Calculated properties

reaction 1/2 [ScCl3]2(g) + 12 Al(CH3)2Cl(g) → Al3Sc(s) + 6 Al(CH3)Cl2(g) + 3 AlCl(g) + 18 CH3(g) by CCSD(T) with measured sublimation enthalpies and rev-vdW-DF2's formation energy of the solid → change in enthalpy on reaction, ΔH, at 298 K 36.26 eV